orthorhombic KNaTaNbO<sub>6</sub> (Pmmm, no. 47) by PBEsol -> θ<sub>D</sub> from elastic constants 640.3 K